r2SCAN gives rhombohedral Pd3In2S2 (#166) a sulfur 3p occupation number per atom of 4.5 and a band center ε_3p − E_F of occupied S states of -4.07 eV. r2SCAN gives orthorhombic KY2CuS4 (#63) a potassium 3p occupation number per atom of 6.0, a VBM-referenced center of mass of the occupied K 3p partial DOS of -13.58 eV, an yttrium 4d occupation number per atom of 1.8, a copper 3d occupation number per atom of 9.7, a VBM-referenced center of mass of the occupied Cu 3d partial DOS of -1.84 eV and a sulfur 3p occupation number per atom of 4.9. r2SCAN+U+rVV10 gives triclinic Fe2(NH3)10OCl4·8NH3 (#2) a hydrogen 1s occupation number per atom of 0.5, a VBM-referenced center of mass of the occupied H 1s partial DOS of -6.14 eV, a chlorine 3p occupation number per atom of 5.7 and a VBM-referenced center of mass of the occupied Cl 3p partial DOS of -1.39 eV. r2SCAN predicts that ZnSO4 (Cmcm) has a zinc 3d occupation number per atom of 10, a VBM-referenced center of mass of the occupied Zn 3d partial DOS of -4.26 eV, a sulfur 3p occupation number per atom of 1.2, a VBM-referenced center of mass of the occupied S 3p partial DOS of -6.60 eV, an oxygen 2p occupation number per atom of 5.0 and a VBM-referenced center of mass of the occupied O 2p partial DOS of -3.42 eV. r2SCAN predicts that monoclinic MnGeO (#8) has an oxygen 2p occupation number per atom of 5.1 and a band center ε_2p − E_F of occupied O states of -5.15 eV. r2SCAN+U+rVV10 predicts that KCuMgCl5 (C2/c) has a potassium 3p occupation number per atom of 6.0, a VBM-referenced center of mass of the occupied K 3p partial DOS of -11.11 eV, a copper 3d occupation number per atom of 9.3, a VBM-referenced center of mass of the occupied Cu 3d partial DOS of -3.30 eV, a chlorine 3p occupation number per atom of 5.7 and a VBM-referenced center of mass of the occupied Cl 3p partial DOS of -1.49 eV. r2SCAN+rVV10 gives tetragonal KPb2Br5 (#140) a potassium 3p occupation number per atom of 6.0, a VBM-referenced center of mass of the occupied K 3p partial DOS of -12.23 eV, a lead 6s occupation number per atom of 2.0, a VBM-referenced center of mass of the occupied Pb 6s partial DOS of -6.39 eV, a lead 6p occupation number per atom of 1.4 and a bromine 4p occupation number per atom of 5.5. r2SCAN+U gives rhombohedral KPuO2 (#166) a potassium 3p occupation number per atom of 5.9, a VBM-referenced center of mass of the occupied K 3p partial DOS of -14.90 eV, a plutonium 6d occupation number per atom of 1.2, a VBM-referenced center of mass of the occupied Pu 6d partial DOS of -4.20 eV, a plutonium 5f occupation number per atom of 5.3 and a VBM-referenced center of mass of the occupied Pu 5f partial DOS of -0.67 eV. r2SCAN+rVV10 predicts that Sn(SO4)2 (C2/m) has a tin 5s occupation number per atom of 0.7, a VBM-referenced center of mass of the occupied Sn 5s partial DOS of -7.89 eV, a tin 5p occupation number per atom of 0.9, a VBM-referenced center of mass of the occupied Sn 5p partial DOS of -5.67 eV, a sulfur 3p occupation number per atom of 1.3 and a VBM-referenced center of mass of the occupied S 3p partial DOS of -5.89 eV. r2SCAN predicts that monoclinic K2Hg2(SO3)Cl4 (#11) has a potassium 3p occupation number per atom of 6.0, a VBM-referenced center of mass of the occupied K 3p partial DOS of -11.88 eV, a mercury 5d occupation number per atom of 9.9, a VBM-referenced center of mass of the occupied Hg 5d partial DOS of -5.75 eV, an oxygen 2p occupation number per atom of 4.9 and a VBM-referenced center of mass of the occupied O 2p partial DOS of -3.18 eV. r2SCAN predicts that trigonal NaSbTeO6 (#163) has an antimony 5s occupation number per atom of 0.7, a VBM-referenced center of mass of the occupied Sb 5s partial DOS of -7.54 eV, an antimony 5p occupation number per atom of 1.1, a VBM-referenced center of mass of the occupied Sb 5p partial DOS of -4.08 eV, a tellurium 5s occupation number per atom of 0.7 and a VBM-referenced center of mass of the occupied Te 5s partial DOS of -9.18 eV. r2SCAN+rVV10 predicts that triclinic C10H22O2Sn (#2) has a tin 5s occupation number per atom of 1.7, a VBM-referenced center of mass of the occupied Sn 5s partial DOS of -4.08 eV, a tin 5p occupation number per atom of 1.2, a VBM-referenced center of mass of the occupied Sn 5p partial DOS of -2.88 eV, a hydrogen 1s occupation number per atom of 0.6 and a VBM-referenced center of mass of the occupied H 1s partial DOS of -4.99 eV. r2SCAN predicts that monoclinic KLuP2O7 (#14) has a potassium 3p occupation number per atom of 6.0, a VBM-referenced center of mass of the occupied K 3p partial DOS of -11.28 eV, a lutetium 5d occupation number per atom of 1.2, a VBM-referenced center of mass of the occupied Lu 5d partial DOS of -3.43 eV, a lutetium 4f occupation number per atom of 14 and a VBM-referenced center of mass of the occupied Lu 4f partial DOS of -1.28 eV. r2SCAN gives Heusler Au2MnIn a gold 5d occupation number per atom of 9.7, a band center ε_5d − E_F of occupied Au states of -5.17 eV, a manganese 3d occupation number per atom of 5.5, a band center ε_3d − E_F of occupied Mn states of -3.59 eV, an indium 5s occupation number per atom of 1.4 and a band center ε_5s − E_F of occupied In states of -6.50 eV. r2SCAN gives Mo2Mn4Ga3C3 (C2/c) a molybdenum 4d occupation number per atom of 5.2, a band center ε_4d − E_F of occupied Mo states of -3.58 eV, a manganese 3d occupation number per atom of 5.5, a band center ε_3d − E_F of occupied Mn states of -3.02 eV, a gallium 4s occupation number per atom of 1.2 and a band center ε_4s − E_F of occupied Ga states of -6.82 eV. r2SCAN+U predicts that trigonal CoMnPtO6 (#163) has a cobalt 3d occupation number per atom of 7.1, a band center ε_3d − E_F of occupied Co states of -2.83 eV, a manganese 3d occupation number per atom of 4.8, a band center ε_3d − E_F of occupied Mn states of -4.71 eV, a platinum 5d occupation number per atom of 7.4 and a band center ε_5d − E_F of occupied Pt states of -4.68 eV.